Calculated properties

Within DFT-r2SCAN, substitutional Au on the Sn site in rhombohedral CaSnO₃ (R3̄) (25% Au doping) is found to have a net spin moment of the cell of 1 μB and a largest spin moment on one atom of 0.349 μB.

Substitutional Ge on the Al site (site 1 of 2) in rhombohedral Ga₂AlAs₃ (R3) (1 out of 8) was studied in DFT-HSE06 (remark: doubtful), where its net spin moment of the cell equals 0.250 μB and its largest spin moment on one atom equals 0.033 μB.

Within SOGGA11, a neutral Rb interstitial in Rb2CN2 (C2/m) (35-atom cell) is found to have a net spin moment of the cell of 0.988 μB and a largest spin moment on one atom of 0.035 μB.

Within DFT-PBEsol, a neutral Ag vacancy in Ti2AgAl3 (R-3m) (24-atom cell) (remark: doubtful) is found to have a net spin moment of the cell of 6.226 μB and a largest spin moment on one atom of 0.776 μB.

Substitutional Pb on the Mg site in tetragonal EuMg₂H₆ (P4/mmm) (1 out of 8) was studied in DFT-r2SCAN (remark: doubtful), where its net spin moment of the cell equals 28 μB and its largest spin moment on one atom equals 6.763 μB.

A neutral missing N atom (site 5 of 8) in monoclinic GaAl₄B₃N₈ (Cm) (periodic cell with 48 atoms) was studied in DFT-r2SCAN, where its net spin moment of the cell equals 1 μB and its largest spin moment on one atom equals 0.059 μB.

Within optB88-vdW, a neutral missing Sr atom in trigonal Sr₆PdNi (P3̄1c) (periodic cell with 32 atoms) (remark: doubtful) is found to have a net spin moment of the cell of 0.002 μB.

Within rVV10, Bi substituting for Mo (site 2 of 3) in Mo3S5Se (P3m1) (1 in 12) (remark: doubtful) is found to have a net spin moment of the cell of 0.199 μB and a largest spin moment on one atom of 0.042 μB.

Within DFT-r2SCAN, substitutional Sn on the Ga site in cubic FeRhCoGa (F4̄3m) (1 out of 8) is found to have a net spin moment of the cell of 41 μB and a largest spin moment on one atom of 3.257 μB.

Substitutional Cd on the Sc site in rhombohedral ScBi₂InO₆ (R3) (25% Cd doping) was studied in DFT (LDA), where its net spin moment of the cell equals 1 μB and its largest spin moment on one atom equals 0.183 μB.

Within B3LYP, a neutral Ca-on-In antisite in double perovskite Ca₂OsInO₆ (periodic cell with 40 atoms) (remark: not the ground state) is found to have a net spin moment of the cell of 11 μB.

A neutral As-on-In antisite (site 5 of 5) in trigonal In₅GaP₄As₂ (P3m1) (periodic cell with 36 atoms) was studied in DFT-r2SCAN, where its net spin moment of the cell equals 0.000 μB and its largest spin moment on one atom equals 0.000 μB.

Within DFT-r2SCAN, a neutral native Ba interstitial in rhombohedral Ba₄PtO₆ (R3̄c) (periodic cell with 44 atoms) is found to have a net spin moment of the cell of 2 μB and a largest spin moment on one atom of 0.460 μB.

Within TM, In substituting for Mn (next to 4 Br and 2 S) in MnBiS2Br (C2/m) (1 in 6) (remark: not the ground state) is found to have a net spin moment of the cell of 24 μB and a largest spin moment on one atom of 4.393 μB.

Within DFT (LDA), neutral H at an interstitial site in monoclinic RbCrCl₃ (C2/c) (periodic cell with 40 atoms) (remark: not the ground state) is found to have a net spin moment of the cell of 31 μB and a largest spin moment on one atom of 3.810 μB.

Within r2SCAN+rVV10, substitutional Hf on the Mo site in wolframite-type NiMoO₄ (1 out of 4) (remark: not the ground state) is found to have a net spin moment of the cell of 6 μB and a largest spin moment on one atom of 1.427 μB.